{"formula": "V4Ta intermetallic", "sg": "No. 166", "xc": "PBEsol", "elastic constant C33 [GPa]": 250.5, "elastic constant C44 [GPa]": 58.43, "direction-averaged ωp [eV]": 6.095, "Drude plasma frequency for light polarized in the basal plane [eV]": 6.096, "ρ0λ averaged over transport directions [10⁻¹⁶ Ω m²]": 5.142, "basal-plane ρλ [10⁻¹⁶ Ω m²]": 5.101}
{"formula": "niobium lead carbide Nb2PbC", "sg": "No. 194", "xc": "HSE06", "elastic constant C33 [GPa]": 240.5, "elastic constant C44 [GPa]": 87.24, "Poisson's ratio νH in the Hill approximation": 0.298, "longitudinal sound velocity vl (polycrystalline) [km s⁻¹]": 5.088, "polycrystalline shear wave velocity [km s⁻¹]": 2.732, "elastic Debye temperature θD [K]": 358.4}